DFT results

A15 Nb$_3$Ir, (310)-oriented surface / DFT (r2SCAN) / work function 4.06 eV
Mn2O(BO3) (P21/c) / r2SCAN+U / maximum local moment m$_{max}$ 4.16 Bohr magnetons / spontaneous magnetization 0.00 T / ferromagnetic stabilization energy relative to the lowest competing magnetic order -13 meV per magnetic atom
corundum-type indium(III) oxide, (01-12)-oriented surface / DFT (r2SCAN) / adsorption energy E$_{ads}$ of NH$_3$ on a surface metal or metalloid cation -1.26 eV
magnesium thiocyanate (Mg(SCN)$_2$) (C2/c, No. 15) / hybrid DFT (HSE06) / heat of formation -0.17 eV atom⁻¹